Computed values

Q: What does PBEsol give for triclinic PtPdAs4 (P-1, triclinic) ((1+1) SL) (remark: doubtful)?
A: The mean clamped-ion dielectric constant is 27.40 and the zero-frequency electronic refractive index (directional average) is 5.235.

Task: estimate the SevenNet-l3i5 (machine-learned potential) result for orthorhombic HfSnO4 (Cmmm, orthorhombic).
Answer: V/N 13 Å^3/atom

Q: What does r2SCAN give for triclinic SnZrS3Te (P1, triclinic) ((3+3) SL)?
A: The calculated VBM–CBM gap is 1.6 eV.

When TiBaO3 (P4mm) is measured, the electron mass is 6.5 m_e (n-type).
Task: estimate the PBE result for cubic TiBaO3.
Answer: average electron effective mass 0.64 m_0

Task: estimate the r2SCAN+D3(BJ) result for trigonal TiHfSe2TeS (P3m1, trigonal) ((1+1) SL).
Answer: V/N 24 Å^3/atom

Q: What does PBEsol give for orthorhombic VTiO4 (Pnc2, orthorhombic)?
A: The density of states N(E) averaged over approximately E_F ± 0.4 eV is 0.420 states/eV per atom, the spin polarisation in the vicinity of the Fermi level is 91.41 % and the maximum local spin moment is 0.937 μB.

Task: estimate the HSE06@PBE result for MgCdTe2 (P-4m2).
Answer: calculated VBM–CBM gap 2.3 eV

Q: What does PBE+D3(BJ) give for an atomically thin sheet of Bi2Te3 (2L, parallel, top-layer Te over bottom-layer Bi)?
A: The electron affinity is 4.3 eV.

Q: What does SevenNet-l3i5 (machine-learned potential) give for Y4AlInN6 (Pmmm) (1 + 1 superlattice)?
A: The ΔE_f is -1.2 eV atom⁻¹.

Q: What does r2SCAN give for orthorhombic Ni2PtCoFe2Pd2 (Pmmm, orthorhombic) ((1+1) SL)?
A: The density of states N(E) averaged over approximately E_F ± 0.4 eV is 0.579 states/eV per atom, the spin polarisation in the vicinity of the Fermi level is -56.47 % and the maximum local spin moment is 3.535 μB.

Task: estimate the LDA result for TiPtSi (F-43m).
Answer: highest zone-center phonon frequency of the computed cell 299.1 1/cm

Q: What does PBEsol give for trigonal AlGaNAs (P3m1, trigonal)?
A: The V/N is 16 Å^3/atom.

Task: estimate the PBE result for tetragonal GaBIn2P4 (P-4m2, tetragonal) ((2+2) SL).
Answer: V/N 21 Å^3/atom

Task: estimate the PW91 result for an atomically thin sheet of BiSnSbTe4.
Answer: electron affinity 4.1 eV

Q: What does r2SCAN+D3(BJ) give for trigonal GaIn3Te2SeS (P3m1, trigonal) ((3+3) SL)?
A: The V/N is 31 Å^3/atom.

Q: What does r2SCAN give for tetragonal BiLa4SbO4 (P4/mmm, tetragonal) ((1+1) SL)?
A: The ΔE_f is -3.0 eV atom⁻¹.

Q: What does LDA give for an atomically thin sheet of C (bilayer, 0° twist, C atop C)?
A: The interlayer binding energy of the bilayer is 0.392 J/m².

Task: estimate the PET-MAD-S 1.6+D3(BJ) (machine-learned potential) result for tetragonal AlPS2Se2 (P-4, tetragonal).
Answer: bulk modulus 18 GPa

Task: estimate the PBE result for trigonal AlInPSb (P3m1, trigonal).
Answer: V/N 28 Å^3/atom

Q: What does PBE+D3(BJ) give for an atomically thin sheet of PtSe2 (180°-twisted bilayer with Se directly above non-interfacial Se) (remark: doubtful)?
A: The electron affinity is 4.5 eV.

Task: estimate the PBE+D3(BJ) result for trigonal VMoS2TeSe (P3m1, trigonal) ((1+1) SL).
Answer: calculated VBM–CBM gap 0.0 eV

Task: estimate the PBE result for tetragonal Ga3P2As (P-4m2, tetragonal).
Answer: V/N 22 Å^3/atom

Q: What does WC give for Ta3Sn (Pm-3n) (remark: doubtful)?
A: The density of states N(E) averaged over approximately E_F ± 0.4 eV is 0.908 states/eV per atom.

Task: estimate the r2SCAN result for Ni2PAs (P-6m2).
Answer: calculated VBM–CBM gap 0.0 eV